Simulation summary

r2SCAN+rVV10 gives the band of the Si-O stretch of OH bonded to Si and Zr (one mode per cell) at the reacting site after the step O-SiMe3* + ZrCl4 → O-ZrCl3* + SiMe3Cl (earlier: SiMe3(NMe2) binds at O-H and loses NMe2 as HNMe2) on α-cristobalite SiO2(101) with 4.9 single silanols per nm² (1.6 nm² cell) (remark: not checked against measurements; the product may have lower forms; less sure, as it couples to atoms that were held) an infrared intensity per cell for polarization perpendicular to the surface of 24 km/mol.
GGA-PBEsol predicts that the band of the rock of NH2 bonded to Si (the higher in wavenumber of 2 such; one mode per cell) at the reacting site before the step N-H* + SiMe3(NMe2) → N-SiMe3* + HNMe2 on amorphous Si3N4 with 4.3 NH2 and 4.3 NH per nm² (1.2 nm² cell) (remark: not checked against measurements; one small patch, and a learned potential made the glass) has an infrared intensity per cell for polarization perpendicular to the surface of 6.4 km/mol.